crystal  symmetry  functional  unscreened plasma energy of free electrons [eV]  least unscreened plasma energy over polarisations [eV]  lowest plasmon [eV]  sunlight absorbed by an opaque piece [%]  daylight through a 10 nm film [%]  width of hyperbolic range [eV]
ZrPd4Zn2In  P4/mmm  r2SCAN  5.28  4.02  12.54  43  32  0.00